Relaxed structures from a DFT study of these cases:
- a Si vacancy with N in place of C beside it near the interface of SiO2 on the polar faces of 4H-SiC
- a Si vacancy near the interface of SiO2 on the polar faces of 4H-SiC

They can include metastable forms and reference structures, such as a clean host or a free molecule. Learned potentials proposed many of the starting structures, and made any amorphous part.

A periodic cell (C90H8NO63Si119, charge -3), relaxed in r2SCAN:
281
Lattice="11.0972 0 0 -0.4268 11.089 0 -0.8096 0.6209 25.9901" pbc="T T T"
C 4.058 4.634 0.499
C 4.932 1.633 0.639
C 3.167 7.625 0.622
C 7.958 1.041 0.73
C 0.97 5.301 0.724
C 6.155 6.862 0.693
C 8.272 9.028 0.693
C 10.848 0.111 0.756
C 1.883 2.382 0.751
C 10.012 3.052 0.776
C 7.031 3.89 0.771
C 9.18 6.067 0.808
C 0.18 8.288 0.794
C 5.302 9.815 0.773
C 2.315 10.56 0.752
Si 3.623 2.896 1.238
Si 2.752 5.852 1.179
Si 5.737 5.129 1.301
Si 4.875 8.086 1.337
Si 1.892 8.818 1.348
Si 7.03 10.321 1.277
Si 1.458 0.662 1.382
Si 6.596 2.175 1.351
Si 0.604 3.579 1.387
Si 8.735 4.318 1.394
Si -0.228 6.584 1.436
Si 7.851 7.321 1.355
Si 9.98 9.499 1.379
Si 4.033 11.041 1.365
Si 9.63 1.365 1.496
C 2.751 5.843 3.119
C 6.594 2.15 3.227
C 3.619 2.896 3.152
C 5.726 5.111 3.188
C 7.874 7.319 3.226
C 4.877 8.072 3.208
C 1.904 8.805 3.224
C 9.997 9.521 3.248
C 7.032 10.312 3.184
C 4.034 11.035 3.233
C 1.467 0.669 3.251
C 9.601 1.387 3.322
C 0.617 3.608 3.253
C 8.735 4.355 3.255
C -0.222 6.571 3.278
Si 5.308 3.385 3.85
Si 2.34 4.124 3.828
Si 4.449 6.344 3.838
Si 6.589 8.57 3.849
Si 6.17 0.428 3.87
Si 3.184 1.176 3.865
Si 0.209 1.895 3.927
Si 8.297 2.633 3.899
Si 10.444 4.844 3.901
Si 7.438 5.594 3.864
Si 1.496 7.071 3.86
Si 9.582 7.804 3.895
Si 3.607 9.305 3.876
Si 0.616 10.026 3.886
Si 8.724 10.75 3.907
C 6.17 0.416 5.749
C 5.312 3.377 5.732
C 2.343 4.122 5.721
C 7.442 5.596 5.738
C 4.457 6.349 5.725
C 1.495 7.072 5.738
C 6.59 8.566 5.73
C 3.184 1.171 5.754
C 0.2 1.898 5.789
C 8.296 2.633 5.767
C 10.443 4.85 5.766
C 9.589 7.807 5.76
C 3.609 9.303 5.753
C 0.618 10.031 5.762
C 8.722 10.755 5.775
Si 1.481 0.667 6.415
Si 9.577 1.396 6.401
Si 6.584 2.138 6.395
Si 3.613 2.893 6.4
Si 0.641 3.631 6.396
Si 8.726 4.366 6.392
Si 5.727 5.111 6.378
Si 2.768 5.842 6.398
Si -0.211 6.581 6.392
Si 7.867 7.33 6.38
Si 4.887 8.072 6.417
Si 1.908 8.8 6.403
Si 10.01 9.53 6.415
Si 7.012 10.274 6.415
Si 4.037 11.021 6.409
C 5.722 5.107 8.226
C 7.87 7.339 8.222
C 1.479 0.672 8.289
C 9.577 1.394 8.258
C 6.583 2.127 8.261
C 3.614 2.885 8.282
C 0.645 3.632 8.259
C 8.73 4.364 8.252
C 2.768 5.835 8.258
C -0.205 6.585 8.251
C 4.893 8.075 8.292
C 1.905 8.807 8.257
C 10.01 9.536 8.282
C 7.01 10.279 8.288
C 4.037 11.019 8.288
Si 7.873 0.914 8.935
Si 1.911 2.403 8.934
Si 10.038 3.114 8.866
Si 6.984 3.869 8.864
Si 4.04 4.621 8.929
Si 1.072 5.357 8.939
Si 9.162 6.129 8.857
Si 0.211 8.305 8.928
Si 8.287 9.037 8.915
Si 2.335 10.511 8.921
Si -0.664 11.264 8.918
Si 4.882 1.652 8.956
Si 6.175 6.823 8.958
Si 3.18 7.565 8.979
Si 5.309 9.788 8.976
C 10.047 3.092 10.716
C 6.986 3.817 10.703
C 9.198 6.126 10.694
C 6.287 6.712 10.722
C 3.019 7.526 10.743
N 5.368 10.046 10.715
C 7.894 0.909 10.835
C 1.908 2.402 10.83
C 4.044 4.612 10.822
C 1.057 5.314 10.832
C 0.158 8.32 10.804
C 8.252 9.046 10.796
C 2.35 10.513 10.797
C -0.662 11.272 10.799
C 4.872 1.658 10.871
Si 8.725 4.368 11.108
Si 1.489 0.661 11.407
Si 6.613 2.154 11.447
Si 5.782 5.143 11.387
Si 2.794 5.899 11.438
Si -0.235 6.56 11.399
Si 7.826 7.28 11.394
Si 1.928 8.758 11.412
Si 9.978 9.538 11.395
Si 6.97 10.263 11.428
Si 9.59 1.426 11.451
Si 3.608 2.92 11.492
Si 0.603 3.62 11.457
Si 4.056 10.972 11.453
C 8.741 4.342 12.834
C 1.479 0.669 13.267
C 5.817 5.085 13.297
C -0.275 6.533 13.308
C 7.899 7.273 13.318
C 1.881 8.793 13.305
C 10.003 9.56 13.261
C 7.002 10.271 13.325
C 9.591 1.453 13.427
C 6.625 2.169 13.379
C 0.572 3.622 13.417
C 2.791 5.861 13.358
C 4.031 10.969 13.374
C 3.586 2.918 13.456
C 4.923 8.07 13.739
Si 7.629 5.448 13.8
Si 9.595 7.809 13.845
Si 6.164 0.418 13.947
Si 3.178 1.135 13.933
Si 8.357 2.879 13.876
Si 5.354 3.411 13.948
Si 10.201 4.797 13.851
Si 4.563 6.348 13.947
Si 1.44 7.069 13.893
Si 0.617 10.025 13.873
Si 8.717 10.778 13.909
Si 0.232 1.873 13.987
Si 2.264 4.209 14.024
Si 6.612 8.508 14.017
Si 3.583 9.182 14.064
C 8.729 4.395 15.154
H 1.278 7.119 15.346
O 9.615 7.978 15.489
O 0.627 10.215 15.531
O 6.048 0.454 15.58
O 2.971 1.011 15.579
O 5.511 3.515 15.609
O 4.694 6.01 15.6
O 8.767 10.563 15.559
O 0.441 1.662 15.667
O 2.017 4.453 15.67
O 7.075 8.593 15.66
O 3.156 9.056 15.726
Si 8.563 9.044 16.123
Si 1.544 0.529 16.193
H 8.716 4.429 16.241
Si 5.161 4.795 16.525
H 10.394 1.711 17.043
Si 6.202 0.787 17.123
Si 2.426 5.102 17.093
Si 3.034 8.248 17.111
O 2.469 6.715 17.151
O 7.434 1.818 17.326
O 3.874 4.466 17.474
O 6.267 5.176 17.659
O 8.848 9.006 17.709
O 4.879 1.51 17.754
O 4.519 8.213 17.767
O 1.257 11.47 17.809
O 10.021 1.552 17.927
O 6.056 10.464 17.889
O 2.04 9.02 18.161
O 1.498 4.56 18.328
Si 8.614 2.167 18.363
O 8.741 3.785 18.544
Si 5.573 9.086 18.591
O 8.955 6.507 18.705
Si 8.41 8.028 18.903
Si 1.474 10.31 18.938
O 6.797 8.099 18.98
Si 4.541 2.221 19.167
Si 5.863 5.027 19.247
O 2.969 2.566 19.346
O 5.449 3.49 19.527
Si 8.69 5.103 19.479
Si 1.868 3.698 19.651
H 4.834 5.962 19.695
O 0.054 10.073 19.678
O 8.18 1.459 19.764
O 4.874 9.53 19.981
O 7.213 5.25 20.127
O 0.501 3.013 20.207
O 2.51 10.654 20.173
O 4.978 1.139 20.285
O 9.031 8.613 20.275
O 9.778 4.902 20.661
Si 4.067 10.74 20.653
Si 10.076 9.714 20.819
O 2.416 4.652 20.884
Si 8.659 1.185 21.271
Si -0.541 3.628 21.294
O 9.24 11.002 21.34
O 9.499 2.5 21.735
O 1.047 6.71 21.757
O -0.248 9.034 22.078
O 7.334 0.951 22.198
Si 1.641 5.254 22.175
O 4.521 10.654 22.216
O 0.39 4.237 22.502
Si 0.186 7.648 22.757
Si 5.613 11.524 23.053
O 9.959 6.802 23.202
O 2.524 5.511 23.51
O 5.205 1.567 23.82
O 1.137 7.926 24.043
O 8.835 4.46 24.092
O 4.104 3.702 24.218
O 9.765 2.033 24.314
O 5.072 5.994 24.301
O 3.929 8.183 24.264
O 6.666 8.253 24.272
O 2.382 10.118 24.329
O 8.705 10.379 24.328
O 6.163 10.66 24.291
O -0.003 11.241 24.327
O 2.617 1.585 24.361
Si 9.588 5.879 24.471
Si 3.673 5.177 24.612
Si 4.071 2.206 24.753
Si 5.314 7.515 24.824
Si 2.437 8.564 24.772
Si 7.31 9.676 24.837
Si 1.496 11.321 24.908
Si 9.631 11.627 24.89
Si 8.798 3.124 25.047
O 7.442 2.146 25.315
O -0.094 5.673 25.278
O 8.538 6.76 25.345
H 0.991 3.015 25.646
H 6.253 4.498 25.667
H -0.649 8.864 25.689
H 4.461 10.449 25.672

A periodic cell (C90H8NO63Si119, charge +1), relaxed in r2SCAN:
281
Lattice="11.0972 0 0 -0.4268 11.089 0 -0.8096 0.6209 25.9901" pbc="T T T"
C 4.061 4.636 0.499
C 4.931 1.635 0.64
C 3.171 7.627 0.62
C 7.96 1.043 0.728
C 0.971 5.303 0.718
C 6.157 6.865 0.693
C 8.276 9.029 0.695
C 10.85 0.114 0.754
C 1.885 2.384 0.75
C 10.012 3.052 0.776
C 7.031 3.892 0.77
C 9.183 6.068 0.807
C 0.183 8.291 0.796
C 5.303 9.818 0.776
C 2.317 10.562 0.75
Si 3.625 2.9 1.221
Si 2.754 5.855 1.157
Si 6.594 2.176 1.336
Si 5.737 5.132 1.283
Si 7.852 7.324 1.341
Si 4.877 8.087 1.321
Si 1.897 8.821 1.332
Si 7.033 10.323 1.258
Si 1.458 0.663 1.367
Si 0.604 3.58 1.37
Si 8.737 4.318 1.378
Si -0.226 6.588 1.423
Si 9.982 9.502 1.365
Si 4.032 11.044 1.351
Si 9.633 1.366 1.483
C 2.751 5.845 3.12
C 6.594 2.153 3.228
C 3.619 2.899 3.155
C 5.727 5.114 3.19
C 7.874 7.322 3.23
C 4.878 8.075 3.211
C 1.906 8.807 3.227
C 7.033 10.313 3.187
C 4.035 11.037 3.236
C 1.469 0.67 3.252
C 9.601 1.39 3.323
C 0.618 3.611 3.254
C 8.735 4.358 3.255
C -0.222 6.574 3.28
C 10 9.524 3.252
Si 3.185 1.18 3.846
Si 5.309 3.388 3.829
Si 2.34 4.127 3.807
Si 7.438 5.595 3.842
Si 4.449 6.346 3.813
Si 1.496 7.074 3.838
Si 6.589 8.574 3.827
Si 6.171 0.432 3.851
Si 0.21 1.897 3.909
Si 8.298 2.634 3.878
Si 10.445 4.845 3.879
Si 9.582 7.807 3.875
Si 3.609 9.308 3.856
Si 0.618 10.029 3.867
Si 8.725 10.753 3.888
C 5.312 3.381 5.736
C 2.344 4.125 5.726
C 7.442 5.598 5.739
C 4.456 6.352 5.73
C 1.494 7.075 5.74
C 6.588 8.57 5.739
C 6.17 0.42 5.751
C 3.186 1.173 5.756
C 0.202 1.899 5.789
C 8.297 2.635 5.765
C 10.443 4.852 5.764
C 9.587 7.811 5.763
C 3.61 9.306 5.762
C 0.621 10.033 5.768
C 8.724 10.758 5.776
Si 5.728 5.111 6.342
Si 7.867 7.33 6.345
Si 1.483 0.671 6.395
Si 9.58 1.4 6.379
Si 6.587 2.142 6.369
Si 3.613 2.893 6.377
Si 0.64 3.63 6.371
Si 8.728 4.364 6.363
Si 2.763 5.843 6.365
Si -0.216 6.58 6.36
Si 4.887 8.076 6.375
Si 1.906 8.801 6.373
Si 10.011 9.535 6.389
Si 7.015 10.284 6.392
Si 4.04 11.03 6.386
C 8.731 4.365 8.249
C 5.721 5.106 8.23
C -0.211 6.586 8.245
C 7.868 7.341 8.224
C 1.482 0.672 8.291
C 9.581 1.4 8.257
C 6.583 2.132 8.26
C 3.613 2.888 8.283
C 0.646 3.632 8.256
C 2.76 5.837 8.268
C 4.894 8.09 8.327
C 1.904 8.805 8.267
C 10.011 9.54 8.281
C 7.016 10.288 8.291
C 4.038 11.025 8.291
Si 10.041 3.115 8.848
Si 6.993 3.865 8.83
Si 9.161 6.121 8.82
Si 7.881 0.93 8.917
Si 4.884 1.66 8.941
Si 1.91 2.404 8.921
Si 4.031 4.607 8.911
Si 1.052 5.349 8.903
Si 6.177 6.819 8.866
Si 3.174 7.561 8.898
Si 0.198 8.305 8.894
Si 8.295 9.053 8.894
Si 2.336 10.525 8.907
Si -0.662 11.272 8.904
Si 5.322 9.829 8.966
C 10.055 3.108 10.716
C 6.987 3.85 10.686
C 9.162 6.13 10.676
C 6.327 6.655 10.72
N 5.371 10.027 10.729
C 7.894 0.942 10.831
C 1.907 2.409 10.833
C 4.029 4.601 10.828
C 1.043 5.345 10.818
C 2.974 7.493 10.764
C 0.187 8.303 10.791
C 8.267 9.063 10.793
C 2.362 10.521 10.8
C -0.661 11.281 10.799
C 4.876 1.665 10.875
Si 8.73 4.364 11.112
Si 1.484 0.674 11.415
Si 5.739 5.066 11.439
Si -0.251 6.574 11.418
Si 7.886 7.335 11.438
Si 10 9.565 11.406
Si 6.978 10.303 11.423
Si 9.595 1.438 11.463
Si 6.601 2.162 11.467
Si 3.595 2.893 11.515
Si 0.606 3.614 11.471
Si 2.772 5.813 11.503
Si 1.898 8.834 11.462
Si 4.065 10.991 11.456
C 8.731 4.344 12.838
C 1.475 0.671 13.268
C 5.809 5.068 13.301
C -0.287 6.536 13.314
C 7.899 7.274 13.315
C 1.867 8.798 13.318
C 10.006 9.561 13.268
C 6.995 10.272 13.312
C 9.584 1.454 13.437
C 6.618 2.171 13.393
C 0.56 3.623 13.419
C 2.774 5.846 13.384
C 4.03 10.964 13.377
C 3.578 2.912 13.477
C 4.907 8.039 13.716
Si 7.631 5.436 13.825
Si 8.353 2.877 13.896
Si 10.192 4.791 13.868
Si 1.418 7.069 13.922
Si 9.599 7.821 13.874
Si 0.603 10.049 13.905
Si 8.717 10.78 13.928
Si 6.162 0.422 13.979
Si 3.164 1.132 13.959
Si 0.228 1.869 14.009
Si 5.343 3.392 13.993
Si 4.536 6.264 13.973
Si 6.672 8.533 14.009
Si 2.238 4.181 14.074
Si 3.532 9.232 14.07
C 8.718 4.404 15.163
H 1.261 7.139 15.369
O 9.568 7.97 15.5
O 0.644 10.216 15.546
O 6.043 0.431 15.591
O 2.972 0.987 15.588
O 5.514 3.576 15.622
O 4.755 6.084 15.597
O 7.027 8.58 15.632
O 8.734 10.539 15.559
O 0.455 1.668 15.663
O 1.982 4.468 15.683
O 3.262 8.974 15.69
Si 1.541 0.538 16.239
H 8.699 4.441 16.249
Si 8.52 9.033 16.163
Si 5.174 4.849 16.569
H 10.414 1.783 17.116
Si 2.391 5.108 17.131
O 2.447 6.726 17.115
Si 3.06 8.234 17.146
Si 6.216 0.755 17.158
O 7.452 1.783 17.308
O 3.86 4.509 17.443
O 6.267 5.238 17.682
O 8.79 8.984 17.727
O 4.885 1.474 17.756
O 4.54 8.18 17.776
O 1.244 11.492 17.835
O 6.07 10.41 17.872
O 10.014 1.527 17.957
O 2.065 9.076 18.103
O 1.484 4.558 18.349
Si 8.604 2.156 18.386
O 8.725 3.78 18.508
Si 5.576 9.063 18.636
O 8.954 6.489 18.695
Si 8.4 7.995 18.949
O 6.786 8.066 19.022
Si 1.47 10.317 18.964
Si 4.552 2.206 19.172
O 2.987 2.582 19.308
Si 5.888 5.024 19.29
O 5.482 3.474 19.464
Si 8.713 5.081 19.481
Si 1.875 3.684 19.678
H 4.841 5.933 19.747
O 0.046 10.033 19.655
O 8.149 1.456 19.773
O 4.846 9.53 19.984
O 7.243 5.229 20.148
O 0.523 2.974 20.221
O 2.5 10.652 20.188
O 4.974 1.135 20.295
O 9.039 8.591 20.293
O 9.819 4.873 20.631
Si 4.056 10.741 20.683
Si 10.08 9.704 20.829
O 2.426 4.647 20.89
Si 8.654 1.175 21.279
Si -0.523 3.603 21.304
O 9.242 10.998 21.318
O 9.497 2.49 21.732
O 1.05 6.707 21.753
O -0.23 9.04 22.08
O 7.337 0.934 22.209
Si 1.642 5.254 22.181
O 4.52 10.646 22.232
O 0.398 4.228 22.506
Si 0.193 7.647 22.755
Si 5.616 11.518 23.068
O 9.962 6.806 23.198
O 2.526 5.519 23.512
O 5.21 1.565 23.827
O 1.139 7.923 24.048
O 8.828 4.467 24.095
O 4.111 3.704 24.22
O 9.764 2.037 24.312
O 5.082 5.992 24.308
O 3.936 8.185 24.264
O 6.679 8.248 24.273
O 2.391 10.122 24.329
O 8.71 10.377 24.328
O 6.16 10.658 24.312
O -0.002 11.238 24.327
O 2.613 1.593 24.364
Si 9.588 5.884 24.463
Si 3.679 5.18 24.6
Si 4.07 2.208 24.742
Si 5.322 7.516 24.811
Si 2.442 8.566 24.757
Si 7.317 9.672 24.829
Si 1.498 11.323 24.894
Si 9.632 11.629 24.877
Si 8.795 3.127 25.036
O 7.442 2.145 25.32
O -0.095 5.667 25.28
O 8.55 6.772 25.35
H 0.994 3.016 25.645
H 6.252 4.501 25.666
H -0.644 8.866 25.69
H 4.461 10.45 25.674

A periodic cell (C90H8NO63Si119, charge +2, net moment 1 μB), relaxed in r2SCAN:
281
Lattice="11.0972 0 0 -0.4268 11.089 0 -0.8096 0.6209 25.9901" pbc="T T T"
C 4.059 4.629 0.499
C 4.928 1.629 0.641
C 3.17 7.619 0.622
C 7.958 1.034 0.728
C 0.969 5.294 0.719
C 6.157 6.856 0.693
C 8.275 9.019 0.696
C 2.315 10.552 0.749
C 10.848 0.104 0.756
C 1.883 2.375 0.752
C 10.01 3.043 0.778
C 7.03 3.882 0.771
C 9.181 6.059 0.808
C 0.18 8.281 0.797
C 5.301 9.81 0.775
Si 3.623 2.892 1.219
Si 2.751 5.847 1.154
Si 6.592 2.168 1.334
Si 5.735 5.124 1.279
Si 7.852 7.313 1.339
Si 4.876 8.078 1.318
Si 1.893 8.811 1.328
Si 7.032 10.315 1.254
Si 4.03 11.037 1.346
Si 1.456 0.653 1.365
Si 0.602 3.571 1.369
Si 8.735 4.309 1.377
Si -0.228 6.578 1.423
Si 9.98 9.492 1.364
Si 9.631 1.357 1.483
C 2.747 5.836 3.121
C 6.592 2.144 3.229
C 3.616 2.89 3.156
C 5.725 5.104 3.19
C 7.873 7.311 3.229
C 4.876 8.066 3.21
C 1.901 8.797 3.226
C 7.032 10.305 3.184
C 4.032 11.03 3.233
C 1.465 0.66 3.255
C 9.599 1.38 3.326
C 0.615 3.601 3.257
C 8.732 4.348 3.258
C -0.225 6.563 3.284
C 9.997 9.513 3.256
Si 6.169 0.422 3.845
Si 3.181 1.171 3.84
Si 5.306 3.378 3.825
Si 2.337 4.117 3.804
Si 7.435 5.586 3.839
Si 4.445 6.335 3.805
Si 1.492 7.063 3.835
Si 6.591 8.566 3.817
Si 3.602 9.302 3.844
Si 0.208 1.887 3.908
Si 8.296 2.625 3.877
Si 10.442 4.835 3.879
Si 9.578 7.796 3.875
Si 0.615 10.018 3.865
Si 8.724 10.743 3.886
C 5.308 3.371 5.738
C 2.339 4.114 5.728
C 7.437 5.587 5.743
C 4.45 6.342 5.725
C 1.486 7.063 5.745
C 6.59 8.563 5.727
C 3.601 9.301 5.749
C 6.168 0.411 5.75
C 3.18 1.163 5.755
C 0.199 1.888 5.794
C 8.294 2.624 5.77
C 10.439 4.84 5.77
C 9.579 7.798 5.772
C 0.617 10.019 5.774
C 8.723 10.748 5.78
Si 5.722 5.1 6.335
Si 7.857 7.319 6.343
Si 4.884 8.075 6.338
Si 1.479 0.659 6.391
Si 9.578 1.389 6.377
Si 6.583 2.132 6.365
Si 3.608 2.882 6.369
Si 0.637 3.619 6.37
Si 8.724 4.354 6.363
Si 2.757 5.832 6.355
Si -0.224 6.568 6.363
Si 1.904 8.788 6.366
Si 10.006 9.522 6.39
Si 7.014 10.275 6.381
Si 4.035 11.021 6.372
C 5.712 5.101 8.237
C 7.846 7.327 8.242
C 1.479 0.655 8.297
C 9.579 1.388 8.264
C 6.579 2.125 8.266
C 3.607 2.873 8.283
C 0.643 3.621 8.263
C 8.725 4.355 8.258
C 2.755 5.828 8.272
C -0.225 6.573 8.259
C 4.889 8.092 8.255
C 1.908 8.784 8.28
C 10.008 9.521 8.293
C 7.016 10.281 8.291
C 4.035 11.018 8.287
Si 10.037 3.104 8.85
Si 6.987 3.858 8.828
Si 9.144 6.111 8.83
Si 6.133 6.83 8.813
Si 3.204 7.552 8.836
Si 7.877 0.921 8.914
Si 4.881 1.649 8.932
Si 1.905 2.388 8.918
Si 4.021 4.588 8.9
Si 1.045 5.34 8.9
Si 0.201 8.288 8.899
Si 8.287 9.04 8.893
Si 5.319 9.816 8.925
Si 2.337 10.51 8.899
Si -0.666 11.256 8.904
C 10.047 3.102 10.722
C 6.97 3.868 10.693
C 9.097 6.141 10.696
N 5.365 9.98 10.727
C 7.884 0.932 10.844
C 1.901 2.385 10.836
C 4.015 4.569 10.831
C 1.044 5.351 10.83
C 5.966 6.886 10.766
C 3.379 7.525 10.793
C 0.238 8.277 10.807
C 8.251 9.039 10.803
C 2.376 10.486 10.8
C -0.666 11.255 10.806
C 4.878 1.645 10.881
Si 8.721 4.357 11.117
C 4.736 7.447 11.194
Si 1.481 0.646 11.408
Si 5.722 5.041 11.411
Si -0.284 6.563 11.413
Si 7.799 7.324 11.42
Si 1.963 8.782 11.439
Si 10.014 9.528 11.4
Si 6.978 10.289 11.417
Si 4.071 10.975 11.44
Si 9.593 1.423 11.462
Si 6.6 2.167 11.463
Si 3.588 2.865 11.509
Si 0.603 3.607 11.468
Si 2.761 5.779 11.482
C 8.732 4.328 12.844
C 1.48 0.654 13.266
C 5.807 5.11 13.28
C -0.311 6.528 13.318
C 7.833 7.259 13.316
C 1.912 8.766 13.313
C 10.009 9.536 13.273
C 6.958 10.238 13.322
C 9.577 1.433 13.447
C 6.61 2.185 13.402
C 0.569 3.621 13.425
C 2.799 5.884 13.376
C 4.051 10.931 13.382
C 3.582 2.904 13.482
Si 7.635 5.413 13.832
Si 8.353 2.867 13.908
Si 10.188 4.778 13.877
Si 1.399 7.056 13.928
Si 9.569 7.812 13.878
Si 0.608 10.04 13.902
Si 8.714 10.755 13.939
Si 6.167 0.434 13.994
Si 3.158 1.122 13.969
Si 0.229 1.859 14.01
Si 5.333 3.419 13.998
Si 4.579 6.348 13.963
Si 2.251 4.184 14.079
Si 6.635 8.508 14.071
Si 3.501 9.268 14.144
C 8.712 4.395 15.176
H 1.254 7.143 15.374
O 9.513 7.939 15.502
O 0.664 10.19 15.543
O 6.042 0.426 15.599
O 2.978 0.954 15.592
O 5.51 3.661 15.613
O 4.806 6.199 15.579
O 8.715 10.508 15.566
O 0.465 1.65 15.66
O 1.99 4.491 15.678
O 6.984 8.565 15.675
O 3.317 8.953 15.721
Si 1.54 0.521 16.25
Si 8.497 9.015 16.193
H 8.69 4.435 16.262
Si 5.191 4.939 16.566
Si 2.384 5.126 17.136
O 2.424 6.745 17.11
Si 6.221 0.744 17.174
H 10.434 1.825 17.152
Si 3.07 8.228 17.203
O 7.457 1.77 17.311
O 3.875 4.584 17.421
O 6.279 5.307 17.683
O 8.786 8.973 17.747
O 4.883 1.459 17.752
O 4.548 8.156 17.819
O 1.235 11.49 17.84
O 6.072 10.39 17.868
O 10.014 1.522 17.965
O 2.079 9.099 18.118
O 1.486 4.559 18.343
Si 8.603 2.151 18.399
O 8.72 3.776 18.504
O 8.957 6.483 18.701
Si 5.583 9.061 18.67
Si 8.406 7.984 18.979
Si 1.469 10.332 18.99
O 6.792 8.068 19.058
Si 4.563 2.214 19.162
O 3.001 2.602 19.281
Si 5.9 5.04 19.291
O 5.503 3.483 19.404
Si 8.722 5.073 19.487
Si 1.882 3.688 19.68
O 0.046 10.031 19.668
O 8.146 1.448 19.78
H 4.846 5.93 19.764
O 4.837 9.551 19.994
O 0.536 2.968 20.217
O 7.253 5.226 20.154
O 2.5 10.681 20.201
O 4.98 1.156 20.297
O 9.054 8.58 20.313
O 9.835 4.863 20.626
Si 4.057 10.767 20.699
O 2.433 4.656 20.882
Si 10.086 9.701 20.852
Si 8.656 1.173 21.29
Si -0.509 3.595 21.306
O 9.24 10.993 21.324
O 9.507 2.486 21.727
O 1.048 6.706 21.75
O -0.22 9.041 22.097
O 7.34 0.937 22.218
Si 1.649 5.258 22.18
O 4.52 10.666 22.242
O 0.413 4.22 22.503
Si 0.194 7.639 22.764
Si 5.623 11.524 23.084
O 9.962 6.797 23.198
O 2.533 5.526 23.508
O 5.22 1.572 23.841
O 8.829 4.458 24.094
O 1.139 7.907 24.057
O 4.094 3.698 24.215
O 9.764 2.027 24.311
O 5.086 5.981 24.311
O 3.938 8.175 24.264
O 6.68 8.24 24.272
O 2.389 10.11 24.328
O 8.71 10.367 24.327
O 6.162 10.651 24.319
O -0.003 11.229 24.326
O 2.615 1.579 24.361
Si 9.587 5.874 24.464
Si 3.679 5.176 24.6
Si 4.066 2.204 24.745
Si 5.324 7.507 24.811
Si 2.443 8.555 24.759
Si 7.319 9.662 24.83
Si 1.497 11.312 24.892
Si 9.631 11.62 24.877
Si 8.796 3.118 25.035
O 7.445 2.134 25.322
O -0.097 5.655 25.282
O 8.549 6.762 25.351
H 0.991 3.006 25.646
H 6.253 4.492 25.666
H -0.65 8.855 25.691
H 4.458 10.44 25.672
